Simulation summary

| compound | system | method | remark | result |
|---|---|---|---|---|
| otherwise adsorbate-free Si(001)(2×1) | band of the bend of GeH bonded to Ge and two Si (4 modes per cell) at the reacting site before the step H* + H* → H2(g) (at the two atoms of one dimer (Ge-H and Ge-H)), supercell cross-section 2.4 nm² | r2SCAN+rVV10 | - | lowest harmonic frequency in the band 539 1/cm; harmonic vibrational frequency of the band's highest mode 574 1/cm |
| (101) facet of SiO₂ (α-cristobalite) terminated by NH₂ at an areal density of 4.9 nm⁻² | band of the scissor of NH2 bonded to Si (4 modes per cell) at the reacting site after the step N-H* + HfCl4 → N-HfCl3* + HCl, supercell cross-section 1.6 nm² | r2SCAN+rVV10 | such values missed their lab check in r2SCAN+rVV10; one of several forms of this termination; the product may have lower forms | lowest harmonic frequency in the band 1574 1/cm; harmonic vibrational frequency of the band's highest mode 1590 1/cm; harmonic vibrational frequency for an electric field normal to the surface 1586 1/cm; harmonic wavenumber for an electric field parallel to the surface 1578 1/cm |
| (0001)-oriented β-Si₃N₄ with 6.0 NH₂ and 6.0 NH surface species per nm² | band of the antisymmetric deformation of CH3 bonded to C (mixed with the antisymmetric deformation of CH3 bonded to N; scissor of CH2 bonded to C and N; 7 modes per cell) at the reacting site after the step N-H* + Hf(NEtMe)4 → N-Hf(NEtMe)3* + HNEtMe, supercell cross-section 1.5 nm² | r2SCAN+rVV10 | such values missed their lab check in r2SCAN+rVV10; the product may have lower forms | lowest harmonic frequency in the band 1466 1/cm; harmonic vibrational frequency of the band's highest mode 1499 1/cm; harmonic vibrational frequency for an electric field normal to the surface 1488 1/cm; harmonic wavenumber for an electric field parallel to the surface 1479 1/cm |
| H-passivated Ge(100)-2×1 surface made up of H–Ge–Ge–H dimers | band of the rock of CH3 bonded to Si (the highest in wavenumber of 3 such; 3 modes per cell) at the reacting site after the step Ge-H* + SiMe3(NMe2) → Ge-SiMe3* + HNMe2, supercell cross-section 1.3 nm² | r2SCAN+rVV10 | the product may have lower forms | lowest harmonic frequency in the band 845 1/cm; harmonic vibrational frequency of the band's highest mode 856 1/cm |